Within PBEsol, Mo5Al3 in I4/mcm is found to have a density of states within about 0.4 eV of the Fermi level of 0.600 states/eV per atom.
Within HSE06, Zr6Ti12O in R-3m, #166 is found to have a density of states within about 0.4 eV of the Fermi level of 0.689 states/eV per atom.
A neutral Zr vacancy (site 2 of 4) in Zr2B in R3m (24-atom cell) was studied in r2SCAN, where its density of states within about 0.4 eV of the Fermi level equals 0.777 states/eV per atom.
Within rev-vdW-DF2, a Ta substitutional on Nb (Ta_Nb) (14-fold site) in Ti2Nb5Mo in I4/mmm, #139 (site fraction 1/20) is found to have a density of states within about 0.4 eV of the Fermi level of 1.464 states/eV per atom.